Relaxed structures from a DFT study of the reaction OH* + AcOH → OAc* + H2O (surface group's replacement) on hydroxylated rutile SnO2(110), with 4.7 terminal OH and 4.7 bridging OH per nm²

They can include metastable forms and reference structures, such as a clean host or a free molecule. Learned potentials proposed many of the starting structures, and made any amorphous part.

A slab (C2H28O110Sn48), relaxed in r2SCAN+rVV10 with the first 90 atoms held:
188
Lattice="11.7086 0 0 4.0184 10.9974 0 0 0 32.5" pbc="T T F"
H 0.828 0.143 6.004
H 3.453 1.976 6.006
H 6.062 3.806 6
H 8.692 5.643 6.003
H 11.317 7.475 6.007
H 13.927 9.304 6.001
O 2.922 1.295 6.444
O 5.537 3.125 6.444
O 8.164 4.962 6.444
O 10.786 6.794 6.445
O 13.402 8.622 6.445
O 4.319 10.459 6.444
H 6.565 1.755 6.693
H 9.187 3.588 6.692
H 11.807 5.422 6.694
H 2.718 7.256 6.695
H 5.341 9.089 6.694
H 7.963 10.921 6.693
O 7.095 1.01 7.107
O 9.716 2.843 7.107
O 12.337 4.676 7.109
O 3.249 6.51 7.108
O 5.871 8.343 7.108
O 8.492 10.176 7.108
O 9.669 0.12 8.24
O 12.29 1.953 8.241
O 3.202 3.786 8.242
O 5.824 5.619 8.24
O 8.445 7.452 8.241
O 11.066 9.284 8.242
Sn 2.659 1.777 8.392
Sn 5.279 3.61 8.392
Sn 7.901 5.443 8.391
Sn 10.522 7.275 8.392
Sn 13.143 9.109 8.392
Sn 4.056 10.942 8.392
Sn 8.5 1.793 8.464
Sn 11.122 3.626 8.466
Sn 2.034 5.459 8.466
Sn 4.655 7.292 8.465
Sn 7.277 9.125 8.466
Sn 9.898 10.958 8.466
O 4.719 1.633 8.638
O 7.339 3.466 8.635
O 9.961 5.299 8.638
O 12.582 7.132 8.639
O 3.494 8.965 8.635
O 6.116 10.798 8.637
O 7.262 0.776 9.745
O 9.883 2.609 9.745
O 12.504 4.442 9.746
O 3.417 6.274 9.745
O 6.038 8.107 9.745
O 8.659 9.94 9.746
O 11.658 0.071 10.449
O 2.571 1.904 10.45
O 5.192 3.738 10.449
O 7.813 5.571 10.449
O 10.434 7.403 10.45
O 13.055 9.236 10.45
Sn 1.314 0.911 11.747
O 5.114 1.058 11.712
Sn 3.936 2.744 11.747
O 7.735 2.891 11.712
Sn 6.556 4.577 11.747
O 10.356 4.724 11.713
Sn 9.178 6.41 11.747
O 12.977 6.557 11.713
Sn 11.799 8.243 11.747
O 3.89 8.39 11.713
Sn 14.42 10.076 11.748
O 6.511 10.223 11.714
Sn 7.173 0.905 11.802
Sn 9.794 2.737 11.802
Sn 12.415 4.57 11.802
Sn 3.328 6.403 11.802
Sn 5.949 8.236 11.802
Sn 8.57 10.069 11.803
O 9.226 0.759 11.857
O 11.847 2.592 11.857
O 2.76 4.425 11.858
O 5.381 6.258 11.858
O 8.002 8.091 11.858
O 10.623 9.924 11.857
O 2.657 1.782 13.054
O 5.278 3.615 13.054
O 7.899 5.448 13.054
O 10.52 7.281 13.055
O 13.141 9.114 13.055
O 4.054 10.947 13.054
O 7.121 0.973 13.848
O 9.745 2.81 13.847
O 12.363 4.641 13.848
O 3.278 6.476 13.847
O 5.9 8.31 13.848
O 8.521 10.141 13.851
O 9.644 0.164 15.047
O 12.263 1.998 15.044
O 3.174 3.831 15.043
O 5.796 5.665 15.043
O 8.418 7.496 15.043
O 11.037 9.329 15.047
Sn 11.696 0.02 15.102
Sn 8.466 1.846 15.15
Sn 2.607 1.852 15.101
Sn 5.228 3.686 15.099
Sn 7.849 5.519 15.099
Sn 13.707 5.511 15.15
Sn 10.47 7.351 15.1
Sn 13.091 9.184 15.099
Sn 5.842 0.013 15.164
O 4.665 1.699 15.185
O 7.287 3.533 15.19
Sn 11.087 3.679 15.156
O 9.909 5.364 15.19
O 12.529 7.197 15.191
Sn 4.622 7.347 15.153
O 3.443 9.031 15.192
Sn 7.244 9.178 15.155
O 6.063 10.863 15.195
O 7.22 0.846 16.448
O 9.834 2.68 16.449
O 3.361 6.352 16.446
O 12.454 4.52 16.454
O 5.987 8.187 16.455
O 8.6 10.01 16.463
O 11.614 0.146 17.162
O 2.515 1.977 17.158
O 5.136 3.818 17.15
O 7.761 5.653 17.153
O 10.381 7.476 17.158
O 13.006 9.304 17.155
O 5.065 1.128 18.205
O 7.688 2.955 18.254
O 10.306 4.784 18.262
O 12.931 6.62 18.283
O 3.838 8.455 18.262
O 6.455 10.276 18.317
Sn 1.285 0.963 18.447
Sn 3.906 2.79 18.434
Sn 6.523 4.624 18.429
Sn 9.144 6.459 18.436
Sn 11.763 8.292 18.439
Sn 14.383 10.128 18.429
Sn 7.118 0.979 18.503
Sn 9.744 2.809 18.505
Sn 12.366 4.641 18.513
Sn 3.28 6.471 18.496
Sn 5.899 8.301 18.512
Sn 8.524 10.151 18.529
O 5.353 6.294 18.635
O 10.603 9.964 18.645
O 9.198 0.803 18.661
O 11.82 2.632 18.666
O 2.735 4.468 18.665
O 7.971 8.135 18.7
O 2.691 1.744 19.795
O 5.312 3.574 19.786
O 7.936 5.397 19.783
O 10.554 7.23 19.793
O 13.169 9.083 19.794
O 4.07 10.917 19.803
H 3.226 1.004 20.227
H 5.848 2.823 20.194
H 8.461 4.642 20.189
H 11.086 6.482 20.203
H 13.696 8.345 20.212
H 4.582 10.189 20.242
O 6.832 1.459 20.444
O 8.34 10.754 20.432
O 9.479 3.292 20.459
O 12.093 5.11 20.463
O 3.074 6.988 20.45
O 5.522 8.624 20.496
H 4.774 8.037 20.721
H 6.22 0.807 20.826
H 8.953 2.61 20.9
H 11.56 4.423 20.888
H 2.634 6.292 20.956
H 8.319 10.019 21.084
H 6.596 7.912 21.587
O 7.074 7.238 22.149
O 8.76 8.719 22.106
H 9.241 5.716 22.38
C 8.313 7.622 22.397
C 9.125 6.557 23.067
H 10.1 6.947 23.341
H 8.599 6.179 23.944

A slab (C2H28O110Sn48), relaxed in r2SCAN+rVV10 with the first 90 atoms held:
188
Lattice="11.7086 0 0 4.0184 10.9974 0 0 0 32.5" pbc="T T F"
H 0.828 0.143 6.004
H 3.453 1.976 6.006
H 6.062 3.806 6
H 8.692 5.643 6.003
H 11.317 7.475 6.007
H 13.927 9.304 6.001
O 2.922 1.295 6.444
O 5.537 3.125 6.444
O 8.164 4.962 6.444
O 10.786 6.794 6.445
O 13.402 8.622 6.445
O 4.319 10.459 6.444
H 6.565 1.755 6.693
H 9.187 3.588 6.692
H 11.807 5.422 6.694
H 2.718 7.256 6.695
H 5.341 9.089 6.694
H 7.963 10.921 6.693
O 7.095 1.01 7.107
O 9.716 2.843 7.107
O 12.337 4.676 7.109
O 3.249 6.51 7.108
O 5.871 8.343 7.108
O 8.492 10.176 7.108
O 9.669 0.12 8.24
O 12.29 1.953 8.241
O 3.202 3.786 8.242
O 5.824 5.619 8.24
O 8.445 7.452 8.241
O 11.066 9.284 8.242
Sn 2.659 1.777 8.392
Sn 5.279 3.61 8.392
Sn 7.901 5.443 8.391
Sn 10.522 7.275 8.392
Sn 13.143 9.109 8.392
Sn 4.056 10.942 8.392
Sn 8.5 1.793 8.464
Sn 11.122 3.626 8.466
Sn 2.034 5.459 8.466
Sn 4.655 7.292 8.465
Sn 7.277 9.125 8.466
Sn 9.898 10.958 8.466
O 4.719 1.633 8.638
O 7.339 3.466 8.635
O 9.961 5.299 8.638
O 12.582 7.132 8.639
O 3.494 8.965 8.635
O 6.116 10.798 8.637
O 7.262 0.776 9.745
O 9.883 2.609 9.745
O 12.504 4.442 9.746
O 3.417 6.274 9.745
O 6.038 8.107 9.745
O 8.659 9.94 9.746
O 11.658 0.071 10.449
O 2.571 1.904 10.45
O 5.192 3.738 10.449
O 7.813 5.571 10.449
O 10.434 7.403 10.45
O 13.055 9.236 10.45
Sn 1.314 0.911 11.747
O 5.114 1.058 11.712
Sn 3.936 2.744 11.747
O 7.735 2.891 11.712
Sn 6.556 4.577 11.747
O 10.356 4.724 11.713
Sn 9.178 6.41 11.747
O 12.977 6.557 11.713
Sn 11.799 8.243 11.747
O 3.89 8.39 11.713
Sn 14.42 10.076 11.748
O 6.511 10.223 11.714
Sn 7.173 0.905 11.802
Sn 9.794 2.737 11.802
Sn 12.415 4.57 11.802
Sn 3.328 6.403 11.802
Sn 5.949 8.236 11.802
Sn 8.57 10.069 11.803
O 9.226 0.759 11.857
O 11.847 2.592 11.857
O 2.76 4.425 11.858
O 5.381 6.258 11.858
O 8.002 8.091 11.858
O 10.623 9.924 11.857
O 2.657 1.782 13.054
O 5.278 3.615 13.054
O 7.899 5.448 13.054
O 10.52 7.281 13.055
O 13.141 9.114 13.055
O 4.054 10.947 13.054
O 7.123 0.974 13.847
O 9.747 2.809 13.849
O 12.365 4.64 13.85
O 3.276 6.473 13.847
O 5.899 8.308 13.847
O 8.521 10.141 13.849
O 9.645 0.165 15.049
O 12.264 1.997 15.048
O 3.174 3.829 15.047
O 5.797 5.665 15.045
O 8.417 7.496 15.042
O 11.037 9.329 15.047
Sn 11.696 0.019 15.101
Sn 2.608 1.851 15.103
Sn 5.228 3.686 15.098
Sn 7.851 5.518 15.099
Sn 10.47 7.35 15.1
Sn 13.091 9.185 15.097
Sn 5.843 0.013 15.161
O 4.665 1.699 15.186
Sn 8.467 1.847 15.152
O 7.287 3.533 15.188
Sn 11.089 3.679 15.161
O 9.909 5.364 15.187
Sn 13.705 5.51 15.156
O 12.529 7.197 15.189
Sn 4.62 7.345 15.15
O 3.443 9.031 15.187
Sn 7.244 9.177 15.152
O 6.064 10.862 15.195
O 7.214 0.852 16.447
O 3.365 6.35 16.447
O 9.834 2.682 16.454
O 12.452 4.52 16.462
O 5.981 8.193 16.451
O 8.595 10.016 16.459
O 11.621 0.139 17.163
O 2.52 1.969 17.164
O 5.139 3.811 17.151
O 7.766 5.648 17.154
O 10.382 7.472 17.154
O 13.012 9.303 17.15
O 5.06 1.121 18.231
O 7.687 2.951 18.251
O 10.305 4.787 18.272
O 12.935 6.62 18.274
O 3.838 8.452 18.263
O 6.459 10.277 18.345
Sn 1.283 0.963 18.449
Sn 3.908 2.79 18.437
Sn 6.528 4.619 18.423
Sn 9.146 6.461 18.442
Sn 11.769 8.289 18.429
Sn 14.383 10.127 18.428
Sn 7.12 0.977 18.503
Sn 9.744 2.809 18.512
Sn 12.362 4.645 18.529
Sn 3.28 6.466 18.498
Sn 5.895 8.299 18.505
Sn 8.532 10.139 18.523
O 5.356 6.289 18.641
O 10.611 9.964 18.621
O 9.2 0.8 18.656
O 11.822 2.631 18.667
O 2.737 4.463 18.662
O 7.963 8.132 18.665
O 2.693 1.744 19.806
O 5.318 3.574 19.79
O 7.926 5.406 19.785
O 10.537 7.277 19.781
O 13.171 9.082 19.79
O 4.067 10.918 19.804
H 3.213 1.018 20.249
H 5.853 2.818 20.193
H 8.46 4.671 20.217
H 13.697 8.346 20.212
H 4.573 10.187 20.244
H 11.034 6.565 20.271
O 6.83 1.451 20.444
O 9.475 3.296 20.454
O 12.127 5.137 20.469
O 3.072 6.967 20.455
O 5.512 8.613 20.495
O 8.404 10.674 20.458
H 4.782 8.013 20.741
H 6.228 0.79 20.825
H 8.97 2.612 20.915
H 11.587 4.483 20.935
H 2.57 6.292 20.933
H 8.319 9.908 21.052
H 6.827 8.332 21.465
H 6.133 6.151 21.713
O 7.759 8.253 21.813
C 8.012 7.021 22.306
O 9.141 6.667 22.522
C 6.787 6.19 22.585
H 7.086 5.183 22.864
H 6.223 6.64 23.405

A slab (C2H28O110Sn48), relaxed in r2SCAN+rVV10 with the first 90 atoms held:
188
Lattice="11.7086 0 0 4.0184 10.9974 0 0 0 32.5" pbc="T T F"
H 0.828 0.143 6.003
H 3.453 1.976 6.006
H 6.062 3.806 6
H 8.692 5.643 6.003
H 11.317 7.475 6.007
H 13.927 9.304 6.001
O 2.922 1.295 6.444
O 5.537 3.125 6.444
O 8.164 4.962 6.444
O 10.786 6.794 6.445
O 13.402 8.622 6.445
O 4.319 10.459 6.444
H 6.565 1.755 6.693
H 9.187 3.588 6.692
H 11.807 5.422 6.694
H 2.718 7.256 6.695
H 5.341 9.089 6.694
H 7.963 10.921 6.693
O 7.095 1.01 7.107
O 9.716 2.843 7.107
O 12.337 4.676 7.109
O 3.249 6.51 7.108
O 5.871 8.343 7.108
O 8.492 10.176 7.108
O 9.669 0.12 8.24
O 12.29 1.953 8.241
O 3.202 3.786 8.242
O 5.824 5.618 8.24
O 8.445 7.452 8.241
O 11.066 9.284 8.242
Sn 2.659 1.777 8.392
Sn 5.279 3.61 8.392
Sn 7.901 5.443 8.391
Sn 10.522 7.275 8.392
Sn 13.143 9.109 8.392
Sn 4.056 10.942 8.392
Sn 8.5 1.793 8.464
Sn 11.122 3.626 8.466
Sn 2.034 5.459 8.466
Sn 4.655 7.292 8.465
Sn 7.277 9.125 8.466
Sn 9.898 10.958 8.466
O 4.719 1.633 8.638
O 7.339 3.466 8.635
O 9.961 5.299 8.638
O 12.582 7.132 8.638
O 3.494 8.965 8.635
O 6.116 10.798 8.637
O 7.262 0.776 9.745
O 9.883 2.609 9.745
O 12.504 4.442 9.746
O 3.417 6.274 9.746
O 6.038 8.107 9.745
O 8.659 9.94 9.746
O 11.658 0.071 10.449
O 5.192 3.738 10.449
O 7.813 5.57 10.449
O 2.571 1.904 10.45
O 10.434 7.403 10.45
O 13.056 9.236 10.45
Sn 1.314 0.911 11.747
O 5.114 1.058 11.712
Sn 3.936 2.744 11.747
O 7.735 2.891 11.712
Sn 6.556 4.577 11.747
O 10.356 4.724 11.713
Sn 9.178 6.41 11.747
O 12.977 6.557 11.713
Sn 11.799 8.243 11.747
O 3.89 8.39 11.713
Sn 14.42 10.076 11.748
O 6.511 10.223 11.714
Sn 7.173 0.904 11.802
Sn 9.794 2.737 11.802
Sn 12.415 4.57 11.802
Sn 3.328 6.403 11.802
Sn 5.949 8.236 11.802
Sn 8.57 10.069 11.802
O 9.226 0.759 11.857
O 11.847 2.592 11.857
O 2.76 4.425 11.858
O 5.381 6.258 11.858
O 8.002 8.091 11.858
O 10.623 9.924 11.857
O 2.657 1.782 13.054
O 5.278 3.615 13.054
O 7.899 5.448 13.054
O 10.52 7.28 13.054
O 13.141 9.114 13.054
O 4.054 10.947 13.054
O 7.121 0.973 13.848
O 9.745 2.809 13.847
O 12.364 4.641 13.847
O 3.278 6.476 13.846
O 5.9 8.31 13.848
O 8.521 10.141 13.85
O 9.645 0.164 15.046
O 12.263 1.998 15.043
O 3.174 3.831 15.043
O 5.797 5.665 15.042
O 8.418 7.496 15.042
O 11.037 9.329 15.047
Sn 11.696 0.02 15.102
Sn 2.607 1.852 15.101
Sn 5.228 3.686 15.099
Sn 7.85 5.519 15.099
Sn 13.707 5.511 15.149
Sn 10.47 7.351 15.1
Sn 13.091 9.184 15.099
Sn 5.842 0.012 15.165
O 4.665 1.699 15.185
Sn 8.466 1.845 15.15
O 7.288 3.532 15.189
Sn 11.087 3.679 15.156
O 9.909 5.364 15.189
O 12.529 7.197 15.189
Sn 4.622 7.346 15.153
O 3.443 9.031 15.19
Sn 7.244 9.178 15.155
O 6.064 10.863 15.194
O 7.22 0.847 16.448
O 9.834 2.68 16.449
O 3.361 6.353 16.445
O 12.454 4.519 16.453
O 5.987 8.188 16.455
O 8.6 10.01 16.463
O 5.137 3.817 17.15
O 11.615 0.145 17.162
O 2.515 1.976 17.158
O 7.762 5.652 17.154
O 10.381 7.475 17.157
O 13.007 9.303 17.154
O 5.065 1.128 18.207
O 7.689 2.955 18.255
O 10.307 4.783 18.263
O 12.931 6.62 18.281
O 3.838 8.455 18.262
O 6.455 10.275 18.318
Sn 1.285 0.962 18.447
Sn 3.907 2.789 18.434
Sn 6.524 4.623 18.429
Sn 9.144 6.459 18.436
Sn 11.764 8.292 18.438
Sn 14.383 10.127 18.429
Sn 7.118 0.979 18.503
Sn 9.744 2.808 18.506
Sn 12.367 4.64 18.512
Sn 3.28 6.471 18.495
Sn 5.899 8.301 18.512
Sn 8.524 10.15 18.53
O 5.354 6.293 18.633
O 10.604 9.963 18.643
O 9.199 0.802 18.66
O 11.82 2.632 18.665
O 2.736 4.467 18.663
O 7.971 8.134 18.698
O 2.691 1.744 19.796
O 5.312 3.574 19.786
O 7.936 5.397 19.785
O 10.555 7.229 19.791
O 13.17 9.081 19.793
O 4.071 10.917 19.803
H 3.224 1.006 20.228
H 5.848 2.823 20.195
H 8.461 4.643 20.191
H 11.087 6.483 20.203
H 13.697 8.342 20.211
H 4.582 10.19 20.243
O 6.831 1.457 20.444
O 3.073 6.985 20.449
O 8.344 10.748 20.434
O 9.479 3.291 20.459
O 12.097 5.11 20.463
O 5.522 8.623 20.495
H 4.775 8.035 20.721
H 6.219 0.805 20.825
H 8.955 2.607 20.9
H 11.569 4.421 20.891
H 2.631 6.289 20.952
H 8.323 10.009 21.082
H 6.587 7.912 21.593
O 8.759 8.699 22.098
O 7.055 7.241 22.166
H 9.229 5.709 22.41
C 8.299 7.613 22.408
C 9.098 6.55 23.096
H 10.068 6.94 23.389
H 8.556 6.171 23.962

A slab (C2H26O109Sn48), relaxed in r2SCAN+rVV10 with the first 90 atoms held:
185
Lattice="11.7086 0 0 4.0184 10.9974 0 0 0 32.5" pbc="T T F"
H 0.828 0.143 6.004
H 3.453 1.976 6.006
H 6.062 3.806 6
H 8.692 5.643 6.003
H 11.317 7.475 6.007
H 13.927 9.304 6.001
O 2.922 1.295 6.444
O 5.537 3.125 6.444
O 8.164 4.962 6.444
O 10.786 6.794 6.445
O 13.402 8.622 6.445
O 4.319 10.459 6.444
H 6.565 1.755 6.693
H 9.187 3.588 6.692
H 11.807 5.422 6.694
H 2.718 7.256 6.695
H 5.341 9.089 6.694
H 7.963 10.921 6.693
O 7.095 1.01 7.107
O 9.716 2.843 7.107
O 12.337 4.676 7.109
O 3.249 6.51 7.108
O 5.871 8.343 7.108
O 8.492 10.176 7.108
O 9.669 0.12 8.24
O 12.29 1.953 8.241
O 3.202 3.786 8.242
O 5.824 5.619 8.24
O 8.445 7.452 8.241
O 11.066 9.284 8.242
Sn 2.659 1.777 8.392
Sn 5.279 3.61 8.392
Sn 7.901 5.443 8.391
Sn 10.522 7.275 8.392
Sn 13.143 9.109 8.392
Sn 4.056 10.942 8.392
Sn 8.5 1.793 8.464
Sn 11.122 3.626 8.466
Sn 2.034 5.459 8.466
Sn 4.655 7.292 8.465
Sn 7.277 9.125 8.466
Sn 9.898 10.958 8.466
O 4.719 1.633 8.638
O 7.339 3.466 8.635
O 9.961 5.299 8.638
O 12.582 7.132 8.639
O 3.494 8.965 8.635
O 6.116 10.798 8.637
O 7.262 0.776 9.745
O 9.883 2.609 9.745
O 12.504 4.442 9.746
O 3.417 6.274 9.745
O 6.038 8.107 9.745
O 8.659 9.94 9.746
O 11.658 0.071 10.449
O 2.571 1.904 10.45
O 5.192 3.738 10.449
O 7.813 5.571 10.449
O 10.434 7.403 10.45
O 13.055 9.236 10.45
Sn 1.314 0.911 11.747
O 5.114 1.058 11.712
Sn 3.936 2.744 11.747
O 7.735 2.891 11.712
Sn 6.556 4.577 11.747
O 10.356 4.724 11.713
Sn 9.178 6.41 11.747
O 12.977 6.557 11.713
Sn 11.799 8.243 11.747
O 3.89 8.39 11.713
Sn 14.42 10.076 11.748
O 6.511 10.223 11.714
Sn 7.173 0.905 11.802
Sn 9.794 2.737 11.802
Sn 12.415 4.57 11.802
Sn 3.328 6.403 11.802
Sn 5.949 8.236 11.802
Sn 8.57 10.069 11.803
O 9.226 0.759 11.857
O 11.847 2.592 11.857
O 2.76 4.425 11.858
O 5.381 6.258 11.858
O 8.002 8.091 11.858
O 10.623 9.924 11.857
O 2.657 1.782 13.054
O 5.278 3.615 13.054
O 7.899 5.448 13.054
O 10.52 7.281 13.055
O 13.141 9.114 13.055
O 4.054 10.947 13.054
O 7.123 0.973 13.846
O 9.745 2.806 13.846
O 12.37 4.641 13.847
O 5.901 8.302 13.848
O 8.524 10.134 13.848
O 3.282 6.468 13.85
O 9.643 0.162 15.049
O 12.264 1.995 15.047
O 8.418 7.496 15.05
Sn 11.697 0.016 15.102
Sn 2.606 1.85 15.103
Sn 5.23 3.682 15.099
Sn 11.089 3.677 15.149
O 3.176 3.831 15.06
Sn 7.851 5.515 15.099
O 5.797 5.662 15.051
Sn 10.473 7.349 15.099
Sn 13.096 9.183 15.102
O 11.041 9.329 15.058
Sn 5.843 0.012 15.155
O 4.664 1.697 15.182
Sn 8.466 1.844 15.153
O 7.289 3.53 15.184
O 9.91 5.363 15.185
Sn 13.711 5.515 15.16
O 12.531 7.198 15.182
Sn 4.623 7.342 15.155
O 3.446 9.027 15.186
Sn 7.242 9.175 15.151
O 6.066 10.86 15.185
O 7.203 0.855 16.447
O 9.833 2.683 16.447
O 12.452 4.519 16.444
O 3.357 6.38 16.466
O 5.974 8.2 16.457
O 8.589 10.027 16.455
O 11.628 0.113 17.155
O 2.526 1.941 17.164
O 5.148 3.793 17.152
O 7.766 5.638 17.153
O 10.395 7.467 17.153
O 13.043 9.286 17.163
O 5.058 1.111 18.265
O 7.689 2.951 18.263
O 10.308 4.779 18.264
O 12.929 6.613 18.253
Sn 3.902 2.785 18.431
Sn 6.528 4.615 18.431
Sn 9.154 6.447 18.428
Sn 11.776 8.286 18.432
O 3.884 8.461 18.421
O 6.45 10.256 18.378
Sn 1.273 0.952 18.455
Sn 7.12 0.977 18.504
Sn 9.751 2.798 18.505
Sn 12.368 4.64 18.498
Sn 3.281 6.466 18.532
Sn 5.924 8.275 18.515
Sn 8.531 10.132 18.511
Sn 14.391 10.133 18.457
O 9.181 0.799 18.63
O 11.829 2.643 18.632
O 2.734 4.452 18.637
O 5.355 6.281 18.617
O 7.995 8.125 18.622
O 10.609 9.959 18.634
O 11.684 0.036 19.769
O 2.689 1.744 19.805
O 5.308 3.569 19.791
O 7.934 5.403 19.789
O 10.552 7.24 19.792
O 13.167 9.07 19.802
H 3.212 1.013 20.232
H 5.839 2.821 20.202
H 8.463 4.656 20.2
H 11.082 6.498 20.207
H 13.689 8.333 20.234
O 6.852 1.448 20.453
O 9.498 3.28 20.453
O 12.12 5.121 20.451
O 2.945 6.851 20.478
H 4.296 10.401 20.543
O 8.355 10.613 20.47
O 6.046 8.249 20.576
H 2.327 6.188 20.823
H 6.298 0.771 20.87
H 8.983 2.594 20.901
H 11.603 4.436 20.898
H 7.951 9.886 20.959
C 5.255 8.511 21.571
O 4.483 9.475 21.628
H 4.826 6.643 22.406
C 5.355 7.548 22.713
H 6.394 7.277 22.894
H 4.889 7.955 23.605

A slab (C2H26O109Sn48), relaxed in r2SCAN+rVV10 with the first 90 atoms held:
185
Lattice="11.7086 0 0 4.0184 10.9974 0 0 0 32.5" pbc="T T F"
H 0.828 0.143 6.004
H 3.453 1.976 6.006
H 6.062 3.806 6
H 8.692 5.643 6.003
H 11.317 7.475 6.007
H 13.927 9.304 6.001
O 2.922 1.295 6.444
O 5.537 3.125 6.444
O 8.164 4.962 6.444
O 10.786 6.794 6.445
O 13.402 8.622 6.445
O 4.319 10.459 6.444
H 6.565 1.755 6.693
H 9.187 3.588 6.692
H 11.807 5.422 6.694
H 2.718 7.256 6.695
H 5.341 9.089 6.694
H 7.963 10.921 6.693
O 7.095 1.01 7.107
O 9.716 2.843 7.107
O 12.337 4.676 7.109
O 3.249 6.51 7.108
O 5.871 8.343 7.108
O 8.492 10.176 7.108
O 9.669 0.12 8.24
O 12.29 1.953 8.241
O 3.202 3.786 8.242
O 5.824 5.619 8.24
O 8.445 7.452 8.241
O 11.066 9.284 8.242
Sn 2.659 1.777 8.392
Sn 5.279 3.61 8.392
Sn 7.901 5.443 8.391
Sn 10.522 7.275 8.392
Sn 13.143 9.109 8.392
Sn 4.056 10.942 8.392
Sn 8.5 1.793 8.464
Sn 11.122 3.626 8.466
Sn 2.034 5.459 8.466
Sn 4.655 7.292 8.465
Sn 7.277 9.125 8.466
Sn 9.898 10.958 8.466
O 4.719 1.633 8.638
O 7.339 3.466 8.635
O 9.961 5.299 8.638
O 12.582 7.132 8.639
O 3.494 8.965 8.635
O 6.116 10.798 8.637
O 7.262 0.776 9.745
O 9.883 2.609 9.745
O 12.504 4.442 9.746
O 3.417 6.274 9.745
O 6.038 8.107 9.745
O 8.659 9.94 9.746
O 11.658 0.071 10.449
O 2.571 1.904 10.45
O 5.192 3.738 10.449
O 7.813 5.571 10.449
O 10.434 7.403 10.45
O 13.055 9.236 10.45
Sn 1.314 0.911 11.747
O 5.114 1.058 11.712
Sn 3.936 2.744 11.747
O 7.735 2.891 11.712
Sn 6.556 4.577 11.747
O 10.356 4.724 11.713
Sn 9.178 6.41 11.747
O 12.977 6.557 11.713
Sn 11.799 8.243 11.747
O 3.89 8.39 11.713
Sn 14.42 10.076 11.748
O 6.511 10.223 11.714
Sn 7.173 0.905 11.802
Sn 9.794 2.737 11.802
Sn 12.415 4.57 11.802
Sn 3.328 6.403 11.802
Sn 5.949 8.236 11.802
Sn 8.57 10.069 11.803
O 9.226 0.759 11.857
O 11.847 2.592 11.857
O 2.76 4.425 11.858
O 5.381 6.258 11.858
O 8.002 8.091 11.858
O 10.623 9.924 11.857
O 2.657 1.782 13.054
O 5.278 3.615 13.054
O 7.899 5.448 13.054
O 10.52 7.281 13.055
O 13.141 9.114 13.055
O 4.054 10.947 13.054
O 7.123 0.973 13.846
O 9.745 2.806 13.846
O 12.37 4.641 13.847
O 5.901 8.302 13.848
O 8.524 10.135 13.848
O 3.282 6.468 13.85
O 9.643 0.162 15.049
O 12.264 1.995 15.047
O 8.418 7.496 15.05
Sn 11.697 0.016 15.102
Sn 2.606 1.85 15.103
Sn 5.23 3.682 15.099
Sn 11.089 3.677 15.149
O 3.176 3.831 15.06
Sn 7.851 5.515 15.099
O 5.797 5.662 15.051
Sn 10.473 7.35 15.099
Sn 13.096 9.183 15.102
O 11.041 9.329 15.058
Sn 5.843 0.012 15.154
O 4.664 1.697 15.183
Sn 8.466 1.843 15.153
O 7.289 3.53 15.184
O 9.91 5.363 15.185
Sn 13.711 5.515 15.16
O 12.531 7.198 15.182
Sn 4.623 7.342 15.154
O 3.446 9.027 15.186
Sn 7.242 9.175 15.151
O 6.066 10.86 15.185
O 7.203 0.855 16.447
O 9.833 2.683 16.447
O 12.452 4.518 16.444
O 3.358 6.379 16.465
O 5.975 8.198 16.456
O 8.59 10.026 16.454
O 11.627 0.114 17.155
O 2.526 1.942 17.164
O 5.148 3.793 17.153
O 7.765 5.639 17.153
O 10.394 7.468 17.153
O 13.042 9.286 17.163
O 5.059 1.111 18.265
O 7.689 2.952 18.264
O 10.308 4.779 18.263
O 12.928 6.613 18.252
Sn 3.902 2.785 18.432
Sn 6.528 4.616 18.432
Sn 9.154 6.447 18.429
Sn 11.776 8.286 18.434
O 3.884 8.461 18.416
O 6.45 10.256 18.371
Sn 1.274 0.951 18.455
Sn 7.119 0.977 18.504
Sn 9.751 2.798 18.505
Sn 12.368 4.639 18.498
Sn 3.28 6.467 18.53
Sn 5.924 8.276 18.513
Sn 8.531 10.132 18.511
Sn 14.391 10.133 18.457
O 9.181 0.799 18.63
O 11.83 2.642 18.632
O 2.734 4.452 18.637
O 5.355 6.282 18.619
O 7.994 8.125 18.623
O 10.608 9.959 18.636
O 11.685 0.034 19.77
O 2.69 1.742 19.805
O 5.308 3.57 19.792
O 7.934 5.403 19.789
O 10.552 7.239 19.792
O 13.168 9.069 19.802
H 3.214 1.009 20.229
H 5.839 2.822 20.203
H 8.463 4.657 20.201
H 11.082 6.496 20.207
H 13.691 8.333 20.234
O 6.853 1.45 20.453
O 9.499 3.281 20.454
O 12.118 5.12 20.452
O 2.948 6.854 20.475
H 4.286 10.396 20.545
O 8.346 10.611 20.469
O 6.037 8.269 20.573
H 2.338 6.188 20.827
H 6.304 0.771 20.874
H 8.984 2.595 20.902
H 11.598 4.435 20.896
H 7.93 9.886 20.951
C 5.214 8.488 21.555
O 4.437 9.447 21.62
H 5.074 6.512 22.274
C 5.309 7.499 22.674
H 6.335 7.466 23.045
H 4.621 7.757 23.474
